Simulation summary

the reaction Ru(dmpd)2* → Ru(dmpd)* + dmpd* on Ru(10-15), dmpd: 2,4-dimethylpentadienyl by optB88-vdW//rev-vdW-DF2 (remark: this method puts whole depositions too far uphill) -> energy change of the surface reaction, each species adsorbed on its own -2.47 eV
reaction MoOCl3* + B* → MoOCl2* + BCl* on the Mo(110) surface by r²SCAN+rVV10//rev-vdW-DF2 (remark: this method puts whole depositions too far uphill) -> energy change of the surface reaction, each species adsorbed on its own 0.57 eV